ScInN2 (P-4m2); PBE0; energy of mixing from InN and ScN in the F-43m structure -2.066 meV/atom